Calculated properties

wurtzite AlN (P63mc), Ge–H defect pair (Ge_Al–H_i), charge -1, spin 1/2, about Cs symmetry, nucleus: Al with 4 N at 1.84 to 1.91 Å, 3.3 Å from the atom with the most spin, mean of 2 alike; HSE06 hybrid DFT (remark: this charge is never the stable one); ²⁷Al CQ: -4.98 MHz; EFG asymmetry parameter η: 0.49; atomic spin population (Voronoi partitioning): 0.003 electrons; s-orbital spin population in the atom's PAW sphere: -0.001 electrons; d-orbital spin population in the atom's PAW sphere: 0.001 electrons